{"formula": "Mo2Tc", "sg": "P-3m1", "case": "(01-11) surface", "xc": "r²SCAN+rVV10", "surface energy per unit area [J m-2]": 3.37}
{"formula": "hexagonal CdZnMo3O8", "sg": "P6_3mc", "case": "(0001) facet", "xc": "r²SCAN+U", "remark": "may be polar", "surface energy per unit area [J m-2]": 0.97}
{"formula": "MgHf3N4", "sg": "P63/mmc", "case": "(0001) surface", "xc": "r²SCAN", "surface energy per unit area [J m-2]": 2.10}
{"formula": "Sm3Bi4", "sg": "P4/nmm", "xc": "linear response in r²SCAN", "electron-phonon coupling parameter λ_el-ph": 1.15}